Relaxed structures from a DFT study of interstitial Be at the threading screw (c-type) dislocation in AlN (P63mc)

They can include metastable forms and reference structures, such as a clean host or a free molecule. Learned potentials proposed many of the starting structures, and made any amorphous part.

The defect in the dipole's cell (Al336BeN336), relaxed in r2SCAN:
673
Lattice="17.0646 -18.8737 2.4891 20.2065 18.8737 -2.4891 0 0 9.9566" pbc="T T T"
N 26.641 11.681 -1.428
N 15.835 14.349 -1.357
N 17.371 11.682 -1.341
N 20.453 11.7 -1.218
N 23.547 11.7 -1.246
N 18.906 14.414 -1.135
N 22.006 14.409 -1.075
Al 14.227 9.893 -1.013
Al 26.666 9.876 -0.881
Al 15.793 7.227 -0.811
Al 17.346 9.892 -0.765
Al 15.794 12.557 -0.842
N 20.453 17.116 -0.846
Al 25.098 7.201 -0.738
Al 20.446 9.896 -0.655
Al 23.552 9.896 -0.692
Al 25.118 12.578 -0.688
Al 18.889 7.198 -0.632
Al 21.994 7.199 -0.604
Al 18.895 12.595 -0.643
Al 22.005 12.591 -0.59
Al 17.335 15.291 -0.568
Al 17.334 4.509 -0.532
Al 23.547 4.508 -0.472
Al 20.435 4.506 -0.431
Al 20.453 15.285 -0.428
Al 18.883 1.815 -0.193
Al 21.977 1.815 -0.16
Al 25.074 1.814 -0.204
N 4.925 4.514 -0.122
Al 1.822 0.887 0.049
Al 17.305 -0.877 0.125
Al 20.416 -0.877 0.134
Al 4.909 0.885 0.068
Al 32.866 0.896 0.086
Al 35.999 0.881 0.067
N 32.829 4.49 0.135
N 7.985 4.622 0.094
Al 14.114 -0.922 0.214
Al 23.509 -0.874 0.209
Al 7.945 0.928 0.241
Be 27.872 1.359 0.175
N 9.335 2.082 0.171
N 27.998 -2.041 0.319
N 9.597 7.215 0.413
Al 15.765 -3.579 0.509
Al 26.54 -0.946 0.45
Al 6.46 3.599 0.47
N 11.067 -4.506 0.597
Al 25.061 -3.597 0.615
N 11.157 4.512 0.595
N 11.151 9.898 0.566
N 29.767 -4.496 0.71
Al 11.059 1.497 0.676
N 29.69 4.427 0.654
Al 12.664 -3.533 0.828
Al 31.319 3.485 0.791
Al 7.98 6.354 0.812
N 12.705 7.211 0.773
Al 26.601 -6.332 0.941
Al 29.664 -1.396 0.861
Al 9.449 3.776 0.883
N 28.182 7.172 0.865
N 14.254 9.902 0.888
N 7.978 -4.489 1.045
N 31.455 -1.912 1.034
N 12.866 1.966 1.048
N 26.631 9.871 1.019
Al 28.081 -3.731 1.051
N 14.273 4.558 1.113
N 15.809 7.215 1.09
N 17.356 9.904 1.133
N 15.806 12.601 1.054
Al 11.129 -6.291 1.171
N 9.563 -1.741 1.212
N 26.578 4.492 1.153
Al 29.774 6.241 1.237
Al 11.115 6.309 1.178
N 25.062 7.196 1.159
N 20.442 9.902 1.246
N 23.533 9.902 1.208
N 25.091 12.595 1.214
Al 9.568 -8.999 1.304
Al 29.736 -6.298 1.293
N 4.902 -4.475 1.329
N 18.889 7.188 1.268
N 21.979 7.192 1.297
Al 12.669 9.002 1.333
N 18.902 12.615 1.256
N 21.995 12.608 1.309
N 17.353 15.326 1.325
N 17.332 4.478 1.367
N 23.511 4.485 1.429
Al 8.015 -6.305 1.54
Al 9.565 -3.622 1.502
N 6.434 -1.775 1.512
N 34.398 -1.728 1.545
N 20.421 4.48 1.47
Al 28.22 8.964 1.452
Al 14.224 11.69 1.477
N 20.453 15.311 1.47
Al 31.319 -3.653 1.591
N 3.354 -1.767 1.64
N 15.755 1.75 1.603
Al 28.135 3.614 1.63
Al 12.697 3.683 1.57
Al 14.23 6.348 1.59
Al 26.641 6.302 1.639
Al 15.784 9.01 1.628
N 27.869 1.747 1.708
N 18.856 1.772 1.708
N 21.937 1.776 1.743
N 24.953 1.771 1.691
Al 25.097 8.988 1.718
Al 26.652 11.646 1.654
Al 17.34 11.693 1.736
Al 15.78 14.386 1.703
Al 17.326 6.301 1.83
Al 18.888 8.994 1.804
Al 21.993 8.997 1.839
Al 23.552 11.688 1.832
Al 6.47 -3.611 1.901
N 1.811 0.929 1.948
Al 15.761 3.609 1.936
Al 20.432 6.3 1.935
Al 23.538 6.303 1.886
Al 20.443 11.694 1.859
Al 18.887 14.393 1.94
N 17.296 -0.928 2.02
N 20.417 -0.92 2.036
N 4.91 0.932 1.972
N 35.964 0.941 1.959
N 32.742 1.025 2.025
Al 25.07 3.613 2.024
Al 22.002 14.384 2.002
Al 3.36 -3.598 2.051
N 14.089 -0.976 2.135
N 23.527 -0.924 2.12
Al 32.795 -0.886 2.145
N 7.948 0.939 2.104
Al 18.867 3.606 2.108
Al 21.971 3.61 2.138
Al 7.89 -0.889 2.21
Al 10.681 -0.73 2.193
Al 14.123 0.947 2.206
Al 20.447 17.075 2.23
N 18.883 -14.367 2.299
N 18.869 -3.607 2.292
N 21.983 -3.607 2.335
N 26.598 -0.955 2.323
Al 1.804 -0.904 2.337
Al 4.899 -0.909 2.313
Al 35.959 -0.898 2.311
Al 29.188 0.624 2.284
N 15.762 -14.363 2.365
N 15.75 -3.617 2.405
Al 17.299 0.912 2.367
Al 20.398 0.915 2.423
N 10.969 0.987 2.43
N 6.478 3.624 2.375
N 17.324 -11.68 2.49
N 20.434 -11.671 2.476
N 18.878 -8.983 2.522
N 17.318 -6.296 2.503
N 20.43 -6.288 2.467
N 25.09 -3.617 2.521
Al 23.458 0.922 2.463
Al 26.37 0.874 2.466
N 23.528 -11.637 2.609
N 15.768 -9 2.622
N 21.984 -8.969 2.569
N 23.543 -6.294 2.583
Al 3.364 1.787 2.645
N 14.203 -11.679 2.657
N 14.207 -6.341 2.691
N 12.637 -3.685 2.733
Al 15.736 -1.768 2.748
Al 18.861 -1.778 2.704
N 29.675 -1.085 2.731
Al 34.405 1.795 2.68
N 9.554 3.697 2.741
N 31.297 3.675 2.714
N 8.026 6.331 2.712
Al 17.331 -15.286 2.826
Al 20.431 -15.29 2.83
N 25.1 -8.984 2.76
N 26.647 -6.31 2.842
Al 21.968 -1.779 2.751
Al 6.441 1.787 2.76
N 12.64 -8.998 2.869
N 28.172 -3.659 2.942
Al 25.06 -1.792 2.93
Al 14.23 -15.287 2.96
Al 18.883 -12.59 3.012
N 11.071 -11.694 2.963
Al 17.324 -4.477 2.987
Al 20.423 -4.474 2.953
Al 9.494 1.849 3.037
Al 4.915 4.49 2.953
Al 15.781 -12.59 3.097
Al 21.975 -12.581 3.074
Al 17.336 -9.894 3.134
Al 20.429 -9.882 3.111
Al 18.88 -7.18 3.085
Al 21.973 -7.172 3.129
N 11.082 -6.308 3.072
Al 23.519 -4.481 3.068
N 11.156 6.283 3.079
N 29.737 6.31 3.138
Al 23.515 -9.864 3.239
N 9.531 -8.999 3.202
Al 15.789 -7.205 3.194
N 29.773 -6.281 3.192
Al 14.24 -4.542 3.182
Al 7.98 4.526 3.225
Al 32.899 4.539 3.17
N 12.704 8.98 3.233
Al 12.669 -12.594 3.328
Al 14.229 -9.893 3.304
Al 25.067 -7.191 3.32
Al 12.727 -1.963 3.324
Al 28.15 -1.842 3.335
Al 31.358 1.965 3.314
N 7.956 -6.334 3.441
Al 26.588 -4.516 3.372
N 9.425 -3.728 3.372
N 28.188 8.987 3.353
N 14.261 11.678 3.376
Al 26.63 -9.872 3.495
Al 12.677 -7.209 3.469
N 31.315 -3.551 3.484
N 12.666 3.523 3.468
N 28.065 3.777 3.504
N 14.244 6.277 3.484
N 26.59 6.349 3.538
Al 9.564 7.198 3.484
N 15.804 8.981 3.527
Al 11.118 -9.91 3.601
Al 28.182 -7.184 3.618
N 25.071 9.004 3.617
Al 11.119 9.893 3.646
N 17.368 11.679 3.633
N 26.634 11.669 3.555
N 15.846 14.367 3.59
Al 11.1 -4.52 3.661
Al 11.072 4.5 3.693
Al 29.739 4.534 3.713
N 17.341 6.272 3.729
N 18.901 8.979 3.704
N 21.99 8.99 3.74
N 23.545 11.704 3.732
Al 9.565 -7.218 3.825
Al 29.721 -4.502 3.789
N 6.431 -3.577 3.81
N 10.966 -1.378 3.797
N 29.633 1.38 3.825
N 15.779 3.565 3.826
N 20.435 6.278 3.834
N 23.522 6.284 3.788
N 20.454 11.696 3.76
N 18.916 14.4 3.842
N 25.057 3.579 3.927
Al 12.659 7.195 3.863
Al 28.211 7.198 3.937
N 22.012 14.408 3.903
N 3.342 -3.57 3.951
N 18.876 3.576 4.006
N 21.97 3.578 4.038
Al 14.224 9.886 3.967
N 7.911 -0.869 4.058
N 32.807 -0.815 4.052
N 14.117 0.866 4.121
Al 26.659 9.874 4.1
Al 15.794 12.568 4.122
N 20.475 17.107 4.13
Al 7.967 -4.6 4.16
Al 9.29 -2.06 4.197
Al 31.155 -1.763 4.169
N 1.801 -0.874 4.235
N 4.888 -0.875 4.213
N 35.961 -0.865 4.205
Al 14.191 4.49 4.166
Al 15.77 7.195 4.167
Al 25.08 7.228 4.244
Al 17.337 9.885 4.21
N 17.3 0.879 4.259
N 20.415 0.885 4.322
N 26.516 0.865 4.294
Al 12.448 1.767 4.28
Al 27.934 2.062 4.257
Al 26.59 4.615 4.259
Al 18.878 7.193 4.344
Al 20.441 9.893 4.323
Al 23.546 9.903 4.287
Al 18.897 12.585 4.334
Al 25.117 12.582 4.29
Al 4.902 -4.504 4.407
N 23.506 0.889 4.365
Al 17.305 4.498 4.443
Al 21.985 7.201 4.375
Al 22.004 12.591 4.388
Al 17.351 15.27 4.41
N 3.401 1.816 4.544
Al 20.422 4.504 4.547
Al 23.53 4.51 4.504
Al 20.46 15.28 4.549
Al 6.437 -1.81 4.647
N 15.805 -1.822 4.644
N 18.895 -1.806 4.603
Al 34.363 -1.787 4.591
Al 15.698 1.805 4.622
N 34.501 1.856 4.565
N 20.436 -15.256 4.73
N 17.325 -15.25 4.725
Al 3.352 -1.806 4.724
N 22.014 -1.802 4.652
N 6.532 1.812 4.661
N 25.173 -1.794 4.833
Al 18.85 1.813 4.78
Al 21.958 1.821 4.833
Al 25.052 1.833 4.833
N 14.211 -15.232 4.851
N 18.886 -12.569 4.912
N 17.335 -4.502 4.886
N 20.447 -4.49 4.854
N 9.715 1.858 4.895
N 4.951 4.506 4.856
N 15.772 -12.563 4.996
N 21.992 -12.564 4.975
N 17.336 -9.888 5.033
N 20.441 -9.875 5.012
N 18.889 -7.187 4.985
N 21.999 -7.177 5.03
N 23.571 -4.486 4.971
Al 1.841 0.89 5.024
Al 36.029 0.899 5.022
Al 17.327 -17.08 5.124
N 23.546 -9.866 5.138
N 15.792 -7.222 5.092
N 14.268 -4.614 5.078
Al 17.344 -0.879 5.093
Al 20.442 -0.877 5.113
Al 4.949 0.882 5.056
N 8.066 4.519 5.116
N 32.942 4.655 5.064
N 12.657 -12.53 5.215
N 14.215 -9.872 5.202
N 25.111 -7.188 5.217
N 12.912 -2.076 5.159
Al 14.302 -0.925 5.239
Al 23.559 -0.868 5.194
Al 8.141 0.922 5.169
Al 33.02 0.942 5.151
N 31.63 2.131 5.155
N 26.683 -4.495 5.262
N 28.409 -1.746 5.279
Al 15.784 -14.384 5.448
Al 18.885 -14.388 5.377
N 26.665 -9.881 5.393
N 12.651 -7.205 5.37
Al 18.889 -3.573 5.372
Al 21.992 -3.569 5.415
Al 26.718 -0.815 5.413
N 9.611 7.202 5.382
N 11.093 -9.886 5.501
N 28.226 -7.194 5.517
Al 20.436 -6.27 5.546
Al 15.791 -3.594 5.471
Al 6.486 3.582 5.465
N 11.153 9.89 5.545
Al 17.34 -11.69 5.569
Al 20.432 -11.681 5.554
Al 18.887 -8.98 5.599
Al 17.341 -6.282 5.577
N 11.089 -4.505 5.561
Al 25.099 -3.562 5.614
Al 29.896 1.553 5.642
N 11.18 4.506 5.587
N 29.744 4.536 5.597
Al 14.238 -11.672 5.727
Al 23.517 -11.664 5.697
Al 15.799 -9 5.701
Al 21.979 -8.968 5.65
N 9.537 -7.203 5.726
Al 23.537 -6.269 5.664
N 29.799 -4.51 5.681
Al 11.181 -1.503 5.652
Al 25.081 -8.979 5.839
Al 14.268 -6.349 5.783
Al 9.584 3.528 5.805
Al 31.458 3.851 5.828
Al 8.021 6.297 5.783
N 12.702 7.196 5.759
N 28.18 7.206 5.841
Al 12.678 -8.997 5.946
Al 26.637 -6.284 5.917
Al 12.797 -3.775 5.863
N 14.256 9.887 5.866
Al 11.123 -11.681 6.042
Al 28.208 -3.558 5.972
N 9.374 -1.964 6.01
N 14.262 4.489 6.049
N 26.639 9.901 6.001
N 15.834 12.554 6.022
Al 11.128 -6.307 6.136
N 7.966 -4.554 6.064
N 31.369 -1.812 6.116
N 28.116 1.946 6.111
N 26.575 4.562 6.139
N 15.803 7.192 6.063
N 25.065 7.219 6.142
N 17.361 9.882 6.109
N 12.679 1.738 6.217
Al 11.113 6.287 6.168
Al 29.776 6.306 6.235
N 18.893 7.182 6.245
N 20.447 9.898 6.224
N 23.535 9.911 6.187
N 18.912 12.602 6.236
N 25.102 12.609 6.19
Al 9.571 -8.998 6.279
Al 29.736 -6.292 6.282
N 4.903 -4.469 6.307
N 17.336 4.48 6.346
N 21.983 7.19 6.276
Al 12.671 8.991 6.311
N 22.003 12.609 6.288
N 17.375 15.301 6.319
N 20.435 4.477 6.448
N 23.53 4.477 6.405
Al 28.222 8.992 6.435
Al 14.234 11.675 6.447
N 20.468 15.307 6.449
Al 8.01 -6.345 6.542
Al 9.543 -3.685 6.53
Al 31.325 -3.643 6.518
N 34.447 -1.777 6.491
N 6.483 -1.746 6.544
N 15.811 1.778 6.526
Al 12.677 3.619 6.502
Al 14.225 6.302 6.543
N 3.374 -1.765 6.625
Al 28.167 3.695 6.596
Al 26.644 6.341 6.649
Al 15.783 8.992 6.601
Al 26.674 11.684 6.633
Al 29.895 -0.976 6.738
N 18.888 1.775 6.68
N 21.997 1.776 6.73
N 25.147 1.766 6.729
Al 25.102 9.008 6.701
Al 17.356 11.665 6.715
Al 15.831 14.306 6.697
Al 17.329 6.299 6.808
Al 18.894 8.986 6.783
Al 21.999 8.996 6.817
Al 20.454 11.689 6.838
Al 23.562 11.696 6.81
Al 6.477 -3.605 6.88
N 1.856 0.928 6.924
N 36.062 0.936 6.923
Al 15.77 3.613 6.913
Al 20.438 6.297 6.913
Al 23.546 6.304 6.862
Al 18.909 14.38 6.921
N 17.364 -17.047 7.018
Al 3.366 -3.596 7.033
N 17.343 -0.926 6.999
N 20.45 -0.918 7.013
N 4.962 0.933 6.951
N 33.12 0.916 6.992
Al 25.108 3.631 7.017
Al 22.017 14.385 6.98
N 14.296 -0.941 7.106
N 23.574 -0.917 7.086
Al 32.93 -0.903 7.127
N 8.164 0.979 7.088
Al 18.879 3.607 7.083
Al 21.99 3.61 7.123
Al 8.115 -0.946 7.156
Al 11.578 0.706 7.193
N 30.237 0.775 7.226
Al 14.361 0.886 7.218
Al 20.473 17.073 7.207
N 18.9 -14.365 7.278
N 15.792 -14.35 7.348
N 18.887 -3.605 7.272
N 22.001 -3.6 7.314
Al 1.824 -0.905 7.314
Al 4.938 -0.907 7.296
N 26.771 -0.896 7.318
Al 35.99 -0.903 7.274
Al 17.346 0.915 7.341
N 20.44 -6.288 7.446
N 15.774 -3.618 7.377
N 11.266 -1.01 7.421
Al 20.44 0.918 7.399
Al 23.567 0.928 7.429
Al 26.827 1.06 7.446
N 6.502 3.621 7.36
N 17.339 -11.672 7.468
N 20.448 -11.674 7.455
N 18.887 -8.982 7.5
N 21.995 -8.976 7.549
N 17.331 -6.295 7.478
N 25.121 -3.59 7.506
N 23.553 -11.668 7.593
N 14.237 -11.627 7.627
N 15.782 -8.983 7.6
N 23.554 -6.286 7.562
Al 3.4 1.787 7.62
N 25.106 -8.991 7.736
N 14.225 -6.324 7.683
N 12.694 -3.699 7.723
Al 18.892 -1.775 7.685
Al 22 -1.769 7.727
Al 6.518 1.77 7.695
Al 34.565 1.794 7.7
Al 31.651 1.88 7.699
N 9.613 3.683 7.71
N 31.36 3.715 7.674
N 8.039 6.341 7.674
Al 17.349 -15.284 7.806
Al 20.449 -15.291 7.807
N 12.648 -8.979 7.847
N 26.656 -6.321 7.809
Al 15.809 -1.783 7.769
Al 14.25 -15.257 7.924
N 11.09 -11.657 7.95
Al 20.438 -4.472 7.931
N 28.219 -3.669 7.86
Al 25.125 -1.735 7.865
Al 4.928 4.484 7.935
Al 18.893 -12.589 7.99
N 11.087 -6.28 8.037
Al 17.34 -4.48 7.961
Al 23.539 -4.466 8.045
Al 12.753 -1.856 8.032
Al 15.794 -12.574 8.07
Al 21.988 -12.591 8.055
Al 17.344 -9.888 8.113
Al 20.436 -9.883 8.09
Al 18.889 -7.179 8.063
Al 21.983 -7.173 8.106
N 11.16 6.306 8.069
N 29.742 6.274 8.134
Al 23.527 -9.882 8.215
N 9.534 -8.971 8.181
Al 15.803 -7.194 8.181
N 29.774 -6.299 8.183
Al 14.27 -4.523 8.21
Al 8.009 4.54 8.155
Al 32.922 4.531 8.2
N 12.707 8.992 8.211
Al 12.722 -12.503 8.319
Al 14.246 -9.861 8.285
Al 25.073 -7.196 8.291
Al 26.616 -4.526 8.308
Al 9.526 1.96 8.295
N 28.19 8.974 8.335
N 14.263 11.682 8.348
Al 12.682 -7.191 8.442
N 7.995 -6.273 8.438
N 31.409 -3.708 8.408
N 9.576 -3.527 8.428
Al 28.1 -1.935 8.441
N 28.131 3.63 8.431
N 12.819 3.726 8.371
N 14.284 6.333 8.444
Al 26.632 -9.886 8.471
N 26.611 6.296 8.54
Al 9.565 7.202 8.468
N 15.815 9.001 8.502
Al 11.123 -9.879 8.584
Al 28.182 -7.194 8.6
N 29.86 -1.284 8.641
N 25.081 8.993 8.598
Al 11.118 9.889 8.624
Al 11.171 -4.502 8.66
Al 29.742 4.448 8.696
Al 11.144 4.518 8.654
N 17.353 6.283 8.71
N 18.906 8.983 8.683
N 21.993 8.99 8.718
Al 9.581 -7.193 8.817
Al 29.751 -4.511 8.757
N 6.461 -3.561 8.771
N 11.284 1.366 8.785
N 15.81 3.579 8.823
N 20.442 6.279 8.813
N 23.528 6.279 8.761
Al 12.676 7.211 8.829
N 3.361 -3.568 8.932
N 25.064 3.567 8.909
Al 28.22 7.174 8.923
N 32.938 -0.876 8.998
N 18.894 3.578 8.982
N 21.981 3.579 9.02
Al 8.047 -4.489 9.119
N 8.124 -0.864 9.071
Al 29.953 0.619 9.076
N 14.338 0.867 9.064
Al 31.506 -2.014 9.158
Al 9.789 -1.766 9.227
N 1.825 -0.875 9.214
N 4.942 -0.873 9.189
N 35.997 -0.871 9.177
N 17.355 0.88 9.239
Al 12.957 2.057 9.193
Al 26.682 4.489 9.21
Al 14.273 4.598 9.166
N 20.432 0.882 9.295
N 23.518 0.873 9.317
Al 4.932 -4.49 9.383
N 26.614 0.814 9.375
N 3.37 1.817 9.518
Al 6.542 -1.802 9.565
N 18.863 -1.805 9.585
N 21.977 -1.807 9.627
Al 34.434 -1.801 9.597
N 6.45 1.829 9.59
N 31.332 1.785 9.602
N 34.44 1.817 9.6
N 17.345 -15.25 9.708
N 20.452 -15.256 9.707
Al 3.387 -1.803 9.695
N 15.726 -1.807 9.671
Al 15.805 1.811 9.664
N 14.236 -15.242 9.832
N 20.428 -4.491 9.831
N 25.058 -1.837 9.764
N 18.889 -12.566 9.89
N 17.308 -4.494 9.864
N 23.537 -4.506 9.944
N 12.546 -1.858 9.89
N 15.777 -12.556 9.971
N 21.996 -12.57 9.955
N 17.328 -9.877 10.013
N 20.437 -9.876 9.99
N 18.876 -7.183 9.964
N 21.986 -7.183 10.005
Al 17.381 -17.083 10.105
N 23.539 -9.874 10.112
N 15.767 -7.192 10.078
N 14.189 -4.516 10.1
N 12.675 -12.536 10.219
N 14.213 -9.866 10.185
N 25.087 -7.216 10.191
N 26.613 -4.586 10.208
N 12.636 -7.197 10.341
Al 18.87 -3.573 10.349
Al 15.799 -14.375 10.42
Al 18.897 -14.385 10.356
N 26.662 -9.882 10.372
Al 21.972 -3.574 10.391
Al 17.341 -11.683 10.546
Al 20.435 -11.682 10.533
N 11.09 -9.89 10.482
N 28.215 -7.2 10.502
Al 20.426 -6.271 10.523
Al 18.883 -8.977 10.578
Al 21.974 -8.972 10.625
Al 17.329 -6.274 10.56
Al 23.522 -6.282 10.637
Al 14.248 -11.666 10.717
Al 23.521 -11.668 10.666
Al 15.789 -8.982 10.682
N 9.539 -7.198 10.714
Al 25.07 -8.993 10.816
Al 14.226 -6.296 10.756
Al 12.674 -8.989 10.925
Al 11.12 -11.692 11.024
N 17.335 -17.056 12.006
